{"compound": "C2* on Ru(101̄5)", "method": "rev-vdW-DF2", "net Bader charge of the adsorbate [e]": -0.92, "adsorbate-induced work function change, one adsorbate per 1.35 nm² [eV]": 0.11, "top harmonic vibrational frequency of the adsorbed species [cm^-1]": 1299}